the (01-15) rhombohedral intermetallic Nb15Al3Sn2 surface (#148) was studied in DFT-r2SCAN, where its E_surf equals 2.12 J/m2.